First-principles data

Task: estimate the r2SCAN meta-GGA result for W at the Σ5 (210)[001] symmetric tilt grain boundary in fcc Cu (one solute atom per 0.86 nm²) (remark: this method missed its lab check).
Answer: segregation energy from a substitutional site in bulk Cu (negative if bound) (most stable site) -0.32 eV